First-principles data

VASP (mBJ) run on 0.7 µm, 5×10¹⁵ cm⁻³ doped Ga₂AsP layer finished: breakdown voltage = 34.4 V, impact-ionization threshold energy of electrons E_th,e = 3.16 eV
VASP (LDA) run on Si:P (48 nm, 7×10²⁰ cm⁻³) on Si:In (4×10¹⁸ cm⁻³) annealed for 0.001 s at 1250 °C finished: junction shift due to drive-in = 5.44 nm, sheet resistivity = 97.2 Ω/sq, junction steepness = 0.906 nm/decade, active surface dopant concentration N_s = 43.1 10¹⁹ cm⁻³
HSE06 run on tetragonal Th₂N₂Te (space group #139) finished: calculated band gap = 2.4 eV
r2SCAN run on As2O5 (space group P212121) finished: density ρ = 4.45 g/cm3, E_hull (compound itself excluded from the hull) = -144 meV atom⁻¹, cohesive energy per atom = 4.06 eV per atom; vs lab value: cohesive energy = 4.0329 eV per atom (0 K); As2O5 (phase not stated): density = 4.32 g/cm³ (amorphous powder)